| crystal | symmetry | system | method | frequency below which heat is carried (50%) [cm-1] | frequency below which heat is carried (90%) [cm-1] |
|---|---|---|---|---|---|
| orthorhombic Sr3BiO3Cl3 | Pnma | at a temperature of 300 K | r²SCAN | 32 | 138 |
| BiInTa2O8 | P-1 | at 300 K | r²SCAN | 51 | 287 |
| orthorhombic Mg2OS | Pmmn | at a temperature of 300 K | r²SCAN | 129 | 383 |
| trigonal ordered Mg0.5Zn0.5Se | P3m1 | at a temperature of 300 K | r2SCAN+rVV10 | 51 | 93 |
| rhombohedral AlGeSe | R-3m | at a temperature of 300 K | r2SCAN+rVV10 | 55 | 119 |
| trigonal SrHfWO6 | P-31c | at a temperature of 600 K | r²SCAN | 49 | 154 |
| MnNb4O12 | P1 | at 600 K | r2SCAN+U | 61 | 144 |
| calcite-type ScBO3 | R-3c | at a temperature of 600 K | r²SCAN | 135 | 296 |